DFT results

* lithium actinium plutonium telluride LiAcPuTe<sub>3</sub> (P2<sub>1</sub>/m): r²SCAN+rVV10 energy above the ground-state hull 43 meV atom⁻¹, cohesive energy (E<sub>coh</sub>) 4.31 eV atom⁻¹, calculated density 7.25 g cm⁻³, ΔH<sub>f</sub> (incl. SOC) -1.486 eV atom⁻¹